Simulation summary

## ReMoSSe3 (P3m1)
DFT-LDA results
remark: doubtful: it includes the strain energy of another functional's geometry
ΔH_f: -0.50 eV atom⁻¹

## orthorhombic AsB3Sb2 (Imm2), +1.5% biaxial strain in the (001) plane
GGA-PBEsol results
remark: doubtful
ε_∞ (isotropic average): 11.26
orientationally averaged refractive index in the long-wavelength limit: 3.356

## tetragonal Fe4MnNi3Pt2 (P4mm)
PET-OMat-S (machine-learned potential) results
bulk modulus B: 183 GPa

## monoclinic CoOsSb4 (P2/m), +2% biaxial strain in the (001) plane, other dimensions held
DFT-LDA results
average nearest-neighbor distance: 2.552 angstrom
shortest Sb nearest-neighbour distance: 2.519 angstrom
maximum distance from Sb to its first-shell neighbors: 2.949 angstrom

## orthorhombic Ni3RuSi8 (Cmmm), +1% biaxial strain in the (001) plane
GFN1-xTB (tight binding) results
average volume per atom: 15.3 Å³/atom

## trigonal Mg2O3Zn (P3m1), -2.4% biaxial strain in the (0001) plane, other dimensions held
GGA-PBEsol results
harmonic mean of the directional hole effective masses: 1.008 m₀
E(ε) − E(0): 14.45 meV atom⁻¹
average in-plane stress (tensile positive): -8.197 GPa

## tetragonal CSi3 (P-4m2), +2.25% shear strain between [100] and [001]
GGA-PBEsol results
remark: doubtful: it includes the strain energy of another functional's geometry
E(ε) − E(0): 2.542 meV atom⁻¹

## ZrVSe2Te2, sheet, +1.6% biaxial strain in its plane
PW91 results
remark: doubtful
work function Φ: 4.91 eV